| formula | symmetry | method | E − E(C2/m order, 56% unlike pairs) [meV per atom] |
|---|---|---|---|
| BiSbSeTe2 | Cm, #8 | PBE+D3 | 1.410 |
| BiSbTe3 | Cm | MACE-MPA-0+D3(BJ) (machine-learned potential) | -1.993 |